{"compound": "Hf2InN", "space_group": "R3m", "system": "neutral Hf vacancy (VHf) (site 2 of 2), 28-atom host supercell", "method": "DFT-PBEsol", "density of states within about 0.4 eV of the Fermi level [states/eV per atom]": 0.361}
{"compound": "MgScZr", "space_group": "I4mm", "method": "PET-OMat-S (machine-learned potential)", "formation energy [eV per atom]": -0.04}